Computed values

[HISS] O dangling bond (backed by two Al) with Cl in place of the O near the interface of amorphous Al2O3 on monolayer WSe2, at a depth of 1.3 Å in amorphous Al₂O₃ from interface 1 (remark: one site in one model; the defect moves or rebonds away from this site; includes a wider rearrangement of the stack; not checked against measurements): passivation reaction energy (negative if exothermic) exchanging atoms with Cl2 molecules and O2 molecules (Fermi level at mid-gap of monolayer WSe2) = 1.80 eV